| crystal | space group | functional | result |
|---|---|---|---|
| SrY2F8 | C2/m | PBEsol | median energy of the optical transitions 12.04 eV; hole mass (harmonic mean over directions) 3.847 m_e |
| BeHgPb₂S₄ | #111 | HSE06+BSE | median energy of the optical transitions 3.991 eV |
| Al₂GeMgN₄ | #38 | HSE06 | median energy of the optical transitions 9.523 eV |
| Ca₄GeTe₅ | #79 | r²SCANh | median energy of the optical transitions 4.712 eV |
| As₂CoP₂Rh | #7 | r²SCAN0 | median energy of the optical transitions 4.508 eV |
| ordered Hg₀.₂Zn₀.₈S₀.₂Te₀.₅Se₀.₃ | #5 | HSE06 | median energy of the optical transitions 5.489 eV |
| corundum-type In2O3 | R-3c | PBEsol | median energy of the optical transitions 6.989 eV |
| ordered Al₀.₂₅Ga₀.₇₅Te₀.₂₅Se₀.₂₅S₀.₅ | #8 | HSE06+D3(BJ) | median energy of the optical transitions 5.768 eV |
| ordered Li₄Sr₀.₅Ca₀.₅Bi₂ | #10 | EV93 | median energy of the optical transitions 2.910 eV |
| BiBr₂LaO₂ | #99 | r²SCAN+D3(BJ) | median energy of the optical transitions 6.603 eV |
| Ag₂HgS₄Si | #31 | MS0 | median energy of the optical transitions 5.681 eV |
| AgLaO₈S₂ | #164 | HSE06 | median energy of the optical transitions 13.63 eV |